Calculated properties

Formula, Case, Theory, E_vac − EF [eV]
TiSnSe4, sheet, PBE, 5.79